DFT results

Sr<sub>6</sub>CTeCl<sub>6</sub> (P4/mmm) by DFT-PBEsol -> stiffness matrix element C44 11.89 GPa, Poisson's ratio (Voigt–Reuss–Hill average) 0.262, speed of sound (longitudinal, polycrystalline) 4.205 km/s, shear sound speed (polycrystalline) 2.388 km/s, Θ<sub>D</sub> (elastic) 253.4 K
Sc<sub>6</sub>Cu<sub>2</sub>Ga<sub>3</sub>Sn (I4mm) by MACE-MPA-0 (machine-learned potential) -> stiffness matrix element C44 48.53 GPa, Poisson's ratio (Voigt–Reuss–Hill average) 0.324, speed of sound (longitudinal, polycrystalline) 4.659 km/s, shear sound speed (polycrystalline) 2.376 km/s, Θ<sub>D</sub> (elastic) 297.1 K
KUF<sub>6</sub> (R-3) by LDA+U (remark: doubtful) -> stiffness matrix element C44 5.90 GPa, Poisson's ratio (Voigt–Reuss–Hill average) 0.293, speed of sound (longitudinal, polycrystalline) 2.749 km/s, shear sound speed (polycrystalline) 1.486 km/s, Θ<sub>D</sub> (elastic) 203.2 K
GdAgOTe (P4/nmm) by DFT-HSE06 -> stiffness matrix element C44 29.47 GPa, highest spin magnetic moment among all atomic sites 6.945 μ_B, Poisson's ratio (Voigt–Reuss–Hill average) 0.285, speed of sound (longitudinal, polycrystalline) 3.865 km/s, shear sound speed (polycrystalline) 2.118 km/s, Θ<sub>D</sub> (elastic) 255.5 K
Mg (I4/mmm) by r2SCAN+rVV10 -> stiffness matrix element C44 36.05 GPa
CaRh<sub>3</sub>Sn<sub>2</sub> (P6/mmm) by PET-MAD-S 1.6 (machine-learned potential) -> stiffness matrix element C44 71.03 GPa, Poisson's ratio (Voigt–Reuss–Hill average) 0.266, speed of sound (longitudinal, polycrystalline) 4.917 km/s, shear sound speed (polycrystalline) 2.777 km/s, Θ<sub>D</sub> (elastic) 339.5 K
Al5Ga3N4As4 (R3m) by PET-MAD-S 1.6 (machine-learned potential) -> stiffness matrix element C44 48.66 GPa, Poisson's ratio (Voigt–Reuss–Hill average) 0.282, theoretical Vickers hardness (H<sub>v</sub>, empirical model) 8.137 GPa, speed of sound (longitudinal, polycrystalline) 6.261 km/s, shear sound speed (polycrystalline) 3.452 km/s, Θ<sub>D</sub> (elastic) 454.0 K
Ba<sub>3</sub>Ce<sub>4</sub>O<sub>9</sub> (R3) by MACE-MPA-0 (machine-learned potential) -> stiffness matrix element C44 25.71 GPa, Poisson's ratio (Voigt–Reuss–Hill average) 0.314, speed of sound (longitudinal, polycrystalline) 4.465 km/s, shear sound speed (polycrystalline) 2.325 km/s, Θ<sub>D</sub> (elastic) 290.2 K